Calculated properties

r2SCAN+rVV10 predicts that a (310)-oriented surface of magnesium telluride (MgTe) in I$\bar{4}$3m, No. 217 has a surface energy γ of 0.32 J/m^2. r²SCAN gives a (010)-oriented surface of AgCuAl$_2$S$_4$ (silver copper aluminum sulfide) in Pc, No. 7 a surface energy γ of 0.55 J/m^2. r²SCAN predicts that a (11$\bar{2}$6)-oriented surface of intermetallic Sc$_2$Mn$_3$Ni in R$\bar{3}$m, No. 166 has a surface energy γ of 1.78 J/m^2. r²SCAN gives the (411) surface of Zr4Sb3 in I-43d a surface energy γ of 1.24 J/m^2. PBEsol predicts that a (111)-oriented surface of intermetallic ScCoPd$_2$ in P4/mmm, No. 123 has a surface energy γ of 1.87 J/m^2. r²SCAN gives a (01$\bar{1}$2)-oriented surface of hafnium nitride (HfN) in R$\bar{3}$m, No. 166 a surface energy γ of 2.05 J/m^2. PBEsol predicts that a (10$\bar{1}$0)-oriented surface of Zr$_3$O (zirconium oxide) in R$\bar{3}$m, No. 166 has a surface energy γ of 1.70 J/m^2. r²SCAN gives a (20$\bar{1}$)-oriented surface of Ca$_6$Pt$_5$RhF$_{24}$ (calcium platinum rhodium fluoride) in P$\bar{1}$, No. 2 a surface energy γ of 0.54 J/m^2. r²SCAN predicts that a (001)-oriented surface of MnP-type iron arsenide in Pnma, No. 62 has a surface energy γ of 1.26 J/m^2. r²SCAN gives the (001) surface of LiBaBiIrO6 in Cm a surface energy γ of 0.45 J/m^2. PBEsol predicts that a (105)-oriented surface of Fe$_5$SiB$_2$ in I4/mcm, No. 140 has a surface energy γ of 2.89 J/m^2. r2SCAN+rVV10 predicts that a (110)-oriented surface of BiTaCl$_8$ (bismuth tantalum chloride) in C2/c, No. 15 (remark: perhaps lowered by a distortion) has a surface energy γ of 0.05 J/m^2. r²SCAN predicts that the (010) surface of Ti4N in Cmmm has a surface energy γ of 2.21 J/m^2. r2SCAN+rVV10 predicts that a (001)-oriented surface of CaPbSnGeTe$_4$ in Pmmm, No. 47 (remark: perhaps lowered by a distortion) has a surface energy γ of 0.35 J/m^2. PBEsol predicts that the (10-11) surface of ZrNb3Fe8 in P3m1 has a surface energy γ of 3.10 J/m^2. r2SCAN+rVV10 gives a (10$\bar{1}$0)-oriented surface of Hg$_4$Po$_3$Te in P3$_1$21, No. 152 a surface energy γ of 0.31 J/m^2. r²SCAN gives the (301) surface of LiGaSiSe4 in I-4 a surface energy γ of 0.45 J/m^2. r²SCAN predicts that a (010)-oriented surface of boron diselenide (BSe$_2$) in Pnma, No. 62 has a surface energy γ of 0.03 J/m^2. r2SCAN+rVV10 predicts that a (100)-oriented surface of bismuth manganite (BiMnO$_3$) in Cc, No. 9 (remark: may be polar) has a surface energy γ of 0.73 J/m^2. r²SCAN gives a (01$\bar{1}$2)-oriented surface of CaMnBeP$_2$ (calcium manganese beryllium phosphide) in P$\bar{3}$m1, No. 164 a surface energy γ of 0.58 J/m^2. r²SCAN predicts that the (100) surface of HgSiSF6 in P-1 has a surface energy γ of 0.09 J/m^2. r²SCAN gives a (110)-oriented surface of Co$_2$Pd$_{14}$S$_7$ (cobalt palladium sulfide) in Fmm2, No. 42 a surface energy γ of 1.15 J/m^2. PBEsol predicts that a (131)-oriented surface of BaCuTiTe$_3$ (barium copper titanium telluride) in Cmcm, No. 63 has a surface energy γ of 0.38 J/m^2. r²SCAN gives a (10$\bar{1}$)-oriented surface of NaHg$_6$InSi$_4$O$_4$F$_{24}$ in C2, No. 5 a surface energy γ of 0.40 J/m^2. r²SCAN gives a (110)-oriented surface of intermetallic Hf$_2$IrCu in Fm$\bar{3}$m, No. 225 a surface energy γ of 1.71 J/m^2. r²SCAN gives a (02$\bar{2}$1)-oriented surface of NaClF$_2$ in R$\bar{3}$m, No. 166 (remark: perhaps lowered by a distortion) a surface energy γ of 0.23 J/m^2. r²SCAN predicts that a (12$\bar{3}$2)-oriented surface of sodium ferrite (NaFeO$_2$) in R32, No. 155 (remark: may be polar) has a surface energy γ of 0.80 J/m^2. r²SCAN predicts that a (100)-oriented surface of intermetallic Fe$_9$Ni$_2$Ir$_5$ in P4/mmm, No. 123 has a surface energy γ of 2.14 J/m^2. r²SCAN gives a (100)-oriented surface of Tl$_2$RaGeTe$_4$ in I$\bar{4}$2m, No. 121 a surface energy γ of 0.23 J/m^2. r²SCAN predicts that the (110) surface of CoCu7 in Fm-3m has a surface energy γ of 1.96 J/m^2.